Simulation summary

According to PBE+D3(BJ), an ultrathin sheet of tungsten molybdenum selenide (WMoSe4) in Pmmn, orthorhombic (layer count 2) has a mean distance to the nearest neighbour of 2.531 Å, a height between the outermost atoms of 9.751 Å and a mean spacing of the layers of 6.391 Å.

At the DFT-PBEsol level, the (11-20) surface of SnGeSeTe in R3m (8.4 Å film) shows a mean distance to the nearest neighbour of 2.679 Å, a distance between the film's outermost nuclei of 6.448 Å and a shortest distance between two atoms of 2.584 Å.

At the r2SCAN+D3(BJ) level, an ultrathin sheet of 4H-CdI2 in P63mc, hexagonal (1L) shows a mean distance to the nearest neighbour of 3.004 Å, a height between the outermost atoms of 3.454 Å and a lattice constant a of 4.258 Å.

At the DFT-PBEsol level, the (11-20) surface of CoPt2NiSi2 in R3m (7.7 Å film) shows a mean distance to the nearest neighbour of 2.276 Å, a distance between the film's outermost nuclei of 5.757 Å and a shortest distance between two atoms of 2.223 Å.

At the rVV10 level, a sheet of BiInI2Br4 in P1 (1 layer) shows a mean distance to the nearest neighbour of 2.832 Å, a height between the outermost atoms of 3.679 Å, a lattice constant a of 7.212 Å and a lattice constant b of 12.37 Å.

According to DFT-PBEsol, a (110)-oriented HfSiO4 surface in F-43m, cubic (5.8 Å thick film) has a mean distance to the nearest neighbour of 1.671 Å, a distance between the film's outermost nuclei of 4.825 Å and a shortest distance between two atoms of 1.543 Å.

According to DFT-PBEsol, the (110) surface of tetragonal LaC2 in I4/mmm (11.0 Å film) has a mean distance to the nearest neighbour of 1.737 Å, a distance between the film's outermost nuclei of 8.336 Å and a shortest distance between two atoms of 1.289 Å.

According to DFT-PBE, the (10-11) surface plane of scandium oxide (Sc2O3) in R-3c, rhombohedral (8.9 Å thick film) has a mean distance to the nearest neighbour of 2.000 Å, a distance between the film's outermost nuclei of 8.258 Å and a shortest distance between two atoms of 1.930 Å.

According to DFT-PBEsol, the (100) surface of rutile HfO2 in P42/mnm (12.0 Å film) has a mean distance to the nearest neighbour of 2.014 Å, a distance between the film's outermost nuclei of 11.57 Å and a shortest distance between two atoms of 1.969 Å.

At the PBE+D3(BJ) level, an ultrathin sheet of Bi2OS2 in P4/nmm, tetragonal (layer count 2) shows a mean distance to the nearest neighbour of 2.504 Å, a height between the outermost atoms of 24.85 Å and a mean spacing of the layers of 13.86 Å.

According to DFT-PBE, the (001) surface plane of zirconium titanium nitride (ZrTi4N5) in Immm, orthorhombic (15.3 Å thick film) has a mean distance to the nearest neighbour of 2.083 Å, a distance between the film's outermost nuclei of 13.73 Å and a shortest distance between two atoms of 1.989 Å.

According to DFT-PBE, the (11-20) surface of PbSnSTe in R3m (8.8 Å film) has a mean distance to the nearest neighbour of 2.768 Å, a distance between the film's outermost nuclei of 6.892 Å and a shortest distance between two atoms of 2.632 Å.

According to PBE+D3(BJ), an ultrathin sheet of Sn2S3Se in Pmn21, orthorhombic (1L) has a mean distance to the nearest neighbour of 2.606 Å, a height between the outermost atoms of 3.118 Å, a lattice constant a of 3.705 Å and a lattice constant b of 6.408 Å.

According to DFT-PBE, a (10-10)-oriented NiAs-type CrSb surface (10.4 Å thick film) has a mean distance to the nearest neighbour of 2.722 Å, a distance between the film's outermost nuclei of 9.295 Å and a shortest distance between two atoms of 2.713 Å.

At the DFT-PBEsol level, a (100)-oriented costibite CoSbS surface in Pmn21, orthorhombic (5.4 Å thick film) shows a mean distance to the nearest neighbour of 2.197 Å, a distance between the film's outermost nuclei of 3.505 Å and a shortest distance between two atoms of 2.059 Å.

At the DFT-PBEsol level, a (10-10)-oriented wurtzite LiBr surface (7.2 Å thick film) shows a mean distance to the nearest neighbour of 2.444 Å, a distance between the film's outermost nuclei of 5.074 Å and a shortest distance between two atoms of 2.412 Å.